{"formula": "thortveitite (scandium disilicate)", "case": "lanthanum dopant on a scandium site (La_{Sc}), 1 in every 6 substituted", "xc": "HLE17", "calculated max. energy gap near EF [eV]": 3.239, "calculated energy gap between occupied and unoccupied states [eV]": 3.239}
{"formula": "wurtzstannite Cu₂GeHgS₄", "case": "bismuth dopant on a germanium site (Bi_{Ge}), 1 in every 4 substituted", "xc": "DFT-HSE06", "calculated max. energy gap near EF [eV]": 1.043, "calculated energy gap between occupied and unoccupied states [eV]": 0.000, "expt.": "undoped Cu2GeHgS4 (high-temperature orthorhombic, Pmn21): band gap = 1.6 eV"}
{"formula": "LaBi₃Fe₄O₁₂ (lanthanum bismuth iron oxide)", "sg": "Pm", "case": "neutral antisite iron on the bismuth sublattice (Fe_{Bi}) (site 2 of 3), supercell of 40 atoms", "xc": "DFT-HSE06", "calculated max. energy gap near EF [eV]": 2.186, "calculated energy gap between occupied and unoccupied states [eV]": 2.186, "net magnetic moment of the simulation cell (spin only) [μB]": 45, "largest on-site spin moment [μB]": 4.180}
{"formula": "Mg3Cd4S6Se", "sg": "Cm", "case": "neutral Cd-on-Mg antisite (site 2 of 3), 28-atom cell", "xc": "DD-r²SCANH", "calculated max. energy gap near EF [eV]": 3.077, "calculated energy gap between occupied and unoccupied states [eV]": 3.077}
{"formula": "KInW₂O₈ (potassium indium tungstate)", "sg": "P3̄m1", "case": "neutral missing oxygen atom (v_{O}) (1-fold site), supercell of 36 atoms", "xc": "CAM-B3LYP", "remark": "doubtful", "calculated max. energy gap near EF [eV]": 6.430}
{"formula": "BaBrCl", "sg": "Pnma", "xc": "r²SCAN+D4", "calculated max. energy gap near EF [eV]": 5.370, "calculated energy gap between occupied and unoccupied states [eV]": 5.370}
{"formula": "Cd7ZnTe8", "sg": "P3m1", "xc": "TASK", "calculated max. energy gap near EF [eV]": 1.915, "calculated energy gap between occupied and unoccupied states [eV]": 1.915}
{"formula": "Ca2SnO4", "sg": "Pbam", "case": "Mn substituting for Sn, 1 in 8", "xc": "HSE12", "calculated max. energy gap near EF [eV]": 4.185, "calculated energy gap between occupied and unoccupied states [eV]": 4.185, "net magnetic moment of the simulation cell (spin only) [μB]": 3, "largest on-site spin moment [μB]": 2.915, "expt.": "undoped Ca2SnO4 (Pbam): band gap = 5.05 eV"}
{"formula": "Cu4TiTe4", "sg": "I-42m", "case": "neutral Cu-on-Ti antisite, 36-atom cell", "xc": "DFT-HSE06", "calculated max. energy gap near EF [eV]": 0.962, "calculated energy gap between occupied and unoccupied states [eV]": 0.000}
{"formula": "C₁₃Cd₁₁N₂₆Sr₂", "sg": "P1̄", "case": "distant dopant pair", "xc": "optPBE-vdW", "calculated max. energy gap near EF [eV]": 2.434, "calculated energy gap between occupied and unoccupied states [eV]": 2.434}
{"formula": "AsO₆SbSr", "sg": "P312", "case": "neutral fluorine interstitial (Fᵢ), supercell of 27 atoms", "xc": "DD-r²SCANH", "calculated max. energy gap near EF [eV]": 4.292, "calculated energy gap between occupied and unoccupied states [eV]": 4.292, "net magnetic moment of the simulation cell (spin only) [μB]": 1, "largest on-site spin moment [μB]": 0.585}
{"formula": "TiBr₂ (titanium dibromide)", "case": "sheet", "xc": "DFT-HSE06", "calculated max. energy gap near EF [eV]": 0.746, "calculated energy gap between occupied and unoccupied states [eV]": 0.746}